According to MACE-MPA-0+D3(BJ) (machine-learned potential), beta-AlGaO3 (C2/m) (under biaxial strain of +2.4% in the (010) plane) has an E_strained − E_unstrained of 12.78 meV/atom and a mean in-plane stress σ∥ (positive = tensile) of 8.104 GPa.

According to DFT (r2SCAN), half-Heusler CoTiSb (ε_[110] = +2.4%, uniaxial) has an E_strained − E_unstrained of 5.996 meV/atom and a uniaxial normal stress (compression negative) of 4.776 GPa.

At the PET-MAD-S 1.6 (machine-learned potential) level, a sheet of WS2 (+0.75% biaxial strain in its plane) shows an E_strained − E_unstrained of 2.094 meV/atom and a mean in-plane 2D stress (positive = tensile) of 1.505 N/m.

According to GFN1-xTB (tight binding), In2PAs (P3m1) (+3% biaxial strain in the (0001) plane, other dimensions held) has an E_strained − E_unstrained of 19.45 meV/atom and a mean in-plane stress σ∥ (positive = tensile) of 3.557 GPa.

At the DFT (PBEsol) level, Al2LuLaO6 (I-42m) (biaxially strained by +3% in the (001) plane, cell otherwise fixed) shows an E_strained − E_unstrained of 22.93 meV/atom and a mean in-plane stress σ∥ (positive = tensile) of 11.22 GPa.

According to PET-OMat-S (machine-learned potential), C5Si (P3m1) (+1.5% biaxial strain in the (0001) plane) has an E_strained − E_unstrained of 7.003 meV/atom and a mean in-plane stress σ∥ (positive = tensile) of 9.991 GPa.

At the PET-OMat-S (machine-learned potential) level, TiTaO4 (Pmn21) (+2% biaxial strain in the (100) plane) shows an E_strained − E_unstrained of 9.738 meV/atom and a mean in-plane stress σ∥ (positive = tensile) of 6.554 GPa.

At the MACE-MPA-0 (machine-learned potential) level, HfIr3Rh3As4 (Amm2) (+1% biaxial strain in the (100) plane) shows an E_strained − E_unstrained of 1.571 meV/atom and a mean in-plane stress σ∥ (positive = tensile) of 1.528 GPa.

At the PET-OMAD-S (machine-learned potential) level, InSc4YN6 (Cm) (biaxially strained by +2% in the (100) plane, cell otherwise fixed) shows an E_strained − E_unstrained of 12.39 meV/atom and a mean in-plane stress σ∥ (positive = tensile) of 7.907 GPa.

According to SevenNet-l3i5 (machine-learned potential), AlMoCo6 (P-6m2) (-1.6% biaxial strain in the (11-20) plane) has an E_strained − E_unstrained of 4.858 meV/atom and a mean in-plane stress σ∥ (positive = tensile) of -4.187 GPa.

According to DFT (PBE), 14H-SiC (under biaxial strain of -1.5% in the (10-10) plane) (remark: doubtful) has an E_strained − E_unstrained of 8.167 meV/atom.

At the PET-MAD-S 1.6 (machine-learned potential) level, Mo4WTa3N4 (P4mm) (under biaxial strain of +1.5% in the (001) plane) shows an E_strained − E_unstrained of 9.229 meV/atom and a mean in-plane stress σ∥ (positive = tensile) of 7.835 GPa.

According to MACE-MPA-0 (machine-learned potential), MnS (Cmc2_1) (ε_[100] = -2.25%, uniaxial) has an E_strained − E_unstrained of 0.889 meV/atom and a uniaxial normal stress (compression negative) of -0.534 GPa.

According to DFT (PBEsol), HfGeSi2O8 (I-4m2) (-2% biaxial strain in the (001) plane) (remark: doubtful) has an E_strained − E_unstrained of 9.911 meV/atom.

According to PBE+D3(BJ), wurtzite InSb (P63mc) (+2.25% shear strain between [0001] and [11-20]) has an E_strained − E_unstrained of 0.828 meV/atom and a shear stress σs of 0.335 GPa.

At the DFT (r2SCAN) level, SnSi3Ge4 (Cm) (-1.5% biaxial strain in the (100) plane) shows an E_strained − E_unstrained of 6.307 meV/atom and a mean in-plane stress σ∥ (positive = tensile) of -2.978 GPa.